Calculated properties

ωB97M-V/SMD//B3LYP-D4 with no outer waters gives the aqueous conversion of [Fe(C10H13N2O8)(H2O)] (distorted octahedral, sextet, ligand bound by 2 amine N and 3 carboxyl O, protonated at carboxyl O) to [Fe(C10H13N2O8)(H2O)] (pentagonal bipyramidal, sextet, ligand bound by 2 amine N and 4 carboxyl O, protonated at carboxyl O) (ligand, in any protonation state: ethylenediaminetetraacetate) (remark: not checked against measurements) a change in standard Gibbs free energy at 25 °C of -9.7 kJ mol⁻¹.
HSE06 ΔSCF on r2SCAN+rVV10 geometries predicts that a Hf atom (bonded to 4 Cl, and to C of the surface) of intact adsorbed HfCl4 on bare 4H-polytype SiC(11-20) (surface concentration Γ = 0.93 nm⁻²) (remark: its lab check passed, but had no case like this; its calibration, in a metal, may not carry over; less sure, as electrons probably drifted into a level that the hole pulls down; less sure for a transition metal in a compound) has a Hf 4f7/2 binding energy (referenced to the vacuum level of the adsorbate-free surface, calibrated to one measured line) of 22.64 eV.